1. a free-standing (111) film of 6 cation layers cut from polar orthorhombic (Pca21) HfO2, polar axis c, with 1 × (OH⁻ added on the positive face and H⁺ added on the negative face), doped with 2 Gd for Hf and 1 O vacancy per 45 Å² cell, dopants in the outermost cation layer at the polarization's negative face: r2SCAN+rVV10 (remark: this method missed its lab check; includes a lasting rearrangement of the host; the doped film is only metastable with the dopants in the middle) dopant segregation energy relative to the middle of the slab (negative = favorable) -0.871 eV per Gd
2. free-standing (111) slab of monoclinic (P21/c) ZrO2 with 6 cation layers, 2 Zr of the outermost cation layer replaced by Gd, with 1 O vacancy, per 49 Å² cell, no adsorbates: r2SCAN+rVV10 (remark: this method missed its lab check) dopant segregation energy relative to the middle of the slab (negative = favorable) -0.971 eV per Gd